| compound | symmetry | functional | result |
|---|---|---|---|
| SrCaPd4Ge2 | P-6m2 | r2SCAN | unscreened plasma energy of free electrons 5.72 eV; least unscreened plasma energy over polarisations 2.55 eV; lowest plasmon 12.06 eV; plasmonic quality −ε1/ε2 at 633 nm 0.81; sunlight absorbed by an opaque piece 37 %; daylight through a 10 nm film 52 % |
| UAu₂ | P6/mmm, #191 | r2SCAN | unscreened plasma energy of free electrons 2.85 eV; lowest plasmon 13.41 eV; plasmonic quality −ε1/ε2 at 633 nm 0.04; sunlight absorbed by an opaque piece 41 %; daylight through a 10 nm film 22 %; mean interband ε2 from 800 to 2500 nm 48 |
| AlB2-type ThAl₂ | - | r2SCAN | unscreened plasma energy of free electrons 2.27 eV; least unscreened plasma energy over polarisations 2.03 eV; lowest plasmon 13.90 eV; plasmonic quality −ε1/ε2 at 633 nm 0.16; sunlight absorbed by an opaque piece 39 %; daylight through a 10 nm film 20 % |
| CaInBi₄ | Cmcm, #63 | r2SCAN+rVV10 | unscreened plasma energy of free electrons 5.59 eV; least unscreened plasma energy over polarisations 5.17 eV; lowest plasmon 13.37 eV; plasmonic quality −ε1/ε2 at 633 nm 1.4; sunlight absorbed by an opaque piece 22 %; daylight through a 10 nm film 27 % |
| Ca₂Zn₄Ga₃Ge | P-4m2, #115 | r2SCAN | unscreened plasma energy of free electrons 5.66 eV; least unscreened plasma energy over polarisations 4.44 eV; lowest plasmon 13.13 eV; plasmonic quality −ε1/ε2 at 633 nm 0.07; sunlight absorbed by an opaque piece 37 %; daylight through a 10 nm film 23 % |
| Pd₈Zn₂In | Immm, #71 | r2SCAN | unscreened plasma energy of free electrons 4.26 eV; least unscreened plasma energy over polarisations 4.12 eV; plasmonic quality −ε1/ε2 at 633 nm 0.27; sunlight absorbed by an opaque piece 37 %; daylight through a 10 nm film 23 %; width of hyperbolic range 0.00 eV |
| Y2ScIn9 | P4/mmm | r2SCAN | unscreened plasma energy of free electrons 5.86 eV; lowest plasmon 12.18 eV; plasmonic quality −ε1/ε2 at 633 nm 0.60; sunlight absorbed by an opaque piece 30 %; daylight through a 10 nm film 17 %; width of hyperbolic range 0.00 eV |
| Y2IrPtAl4 | Amm2 | r2SCAN | unscreened plasma energy of free electrons 3.93 eV; least unscreened plasma energy over polarisations 3.19 eV; lowest plasmon 15.40 eV; plasmonic quality −ε1/ε2 at 633 nm 0.10; sunlight absorbed by an opaque piece 45 %; daylight through a 10 nm film 27 % |
| ZrRhGa₅ | P4/mmm, #123 | r2SCAN | unscreened plasma energy of free electrons 5.72 eV; least unscreened plasma energy over polarisations 4.20 eV; lowest plasmon 15.18 eV; sunlight absorbed by an opaque piece 41 %; daylight through a 10 nm film 23 %; width of hyperbolic range 0.00 eV |
| NaTa3N5 | Cmcm | r2SCAN | unscreened plasma energy of free electrons 2.47 eV; least unscreened plasma energy over polarisations 2.40 eV; lowest plasmon 15.67 eV; sunlight absorbed by an opaque piece 70 %; daylight through a 10 nm film 71 %; width of hyperbolic range 0.00 eV |
| Sr₅Ca₂Sn₃N₂ | Cmmm, #65 | r2SCAN | unscreened plasma energy of free electrons 1.63 eV; least unscreened plasma energy over polarisations 0.65 eV; lowest plasmon 7.32 eV; sunlight absorbed by an opaque piece 62 %; daylight through a 10 nm film 38 %; width of hyperbolic range 0.00 eV |
| YScMgIn | F-43m, #216 | r2SCAN | unscreened plasma energy of free electrons 2.70 eV; lowest plasmon 12.42 eV; plasmonic quality −ε1/ε2 at 633 nm 0.07; sunlight absorbed by an opaque piece 45 %; daylight through a 10 nm film 25 %; mean interband ε2 from 800 to 2500 nm 29 |